compound	symmetry	theory	result
AgS₈Ti₄	R3̄m, No. 166	DFT-r2SCAN	L* (CIELAB colour) 64; redness (a*) 1; CIELAB b* 12; C* (CIELAB color) 12
BaGa₂IrZn	P4/mmm, No. 123	DFT-r2SCAN	computed band gap in the presence of spin-orbit coupling 0.00 eV